## AuGaTe2 (space group P3m1)
PET-OMat-S (machine-learned potential) results
min. optical phonon freq. at Γ (imag. as negative): 27.60 cm⁻¹

## Sc4Se3Te3 (space group P2/m), sheet, 1 layer
PBE+D3(BJ) results
E_vac − E_VBM: 5.39 eV

## SnS (space group Pnma, no. 62), (010) surface, slab thickness = 8.0 Å
GGA-PBEsol results
mean nearest-neighbour (NN) spacing: 2.555 Å
geometric slab thickness excluding atomic radii: 5.908 Å
shortest interatomic distance: 2.509 Å

## W3NbS8 (space group Cm, no. 8), two-dimensional (2D) nanosheet, 1-layer slab
r2SCAN+D3(BJ) results
calculated bandgap: 0.00 eV

## ZrHf2S6 (space group C2/m, no. 12), two-dimensional (2D) nanosheet, 2-layer-thick film
RPBE results
CBM depth below vacuum: 5.09 eV

## MnP-type PdSi (space group Pnma, no. 62), (100) surface, slab thickness = 13.9 Å
DFT-LDA results
WF: 5.12 eV

## SnPdAg2 (space group Pmmn, no. 59), (100) surface, slab thickness = 7.0 Å
GGA-PBE results
WF: 4.51 eV

## Tl3AsS3 (space group R3m, no. 160)
RPBE results
hole effective mass mh* harmonically averaged over directions: 0.398 m₀

## Ga2AlLi3S6 (space group C2, no. 5), two-dimensional (2D) nanosheet, 2-layer-thick film
PBE+D3 results
E_vac − E_VBM: 6.80 eV

## TiTaC2 (space group R-3m), Zr substituting for Ta, 1 in 8
r2SCAN meta-GGA results
substitution energy E_sub: -0.46 eV

## ScRbO2 (space group P63/mmc, no. 194), at a (0001) biaxial strain of -4.5%
HSE06 hybrid DFT results
calculated width of the largest electronic gap close to EF: 4.964 eV
calculated energy gap between occupied and unoccupied states: 4.964 eV

## ScYN2 (space group C2/m, no. 12)
RPBE results
remark: doubtful: the gap is so narrow that the bands may be crossed or inverted
calculated smallest valence-to-conduction band gap at the same k-point: 0.625 eV

## SnRbCsBr6 (space group F-43m, no. 216)
GGA-PBE results
unit-cell edge length a: 11.12 Å
ρ: 3.942 g/cm³
mean nearest-neighbour (NN) spacing: 2.938 Å
mean nearest-neighbour (NN) separation for bromine: 2.653 Å

## ordered Sn0.5Ge0.5S0.75Te0.25 (space group Pm, no. 6)
DFT-LDA results
calculated bandgap: 0.38 eV

## β-BiI (space group C2/m, no. 12), neutral bismuth self-interstitial, 24-atom supercell, Bi-rich conditions
PBE+D3(BJ) results
remark: doubtful
defect formation energy: 1.32 eV

## Ga2SeTe, sheet
PBE+D4 results
calculated bandgap: 1.28 eV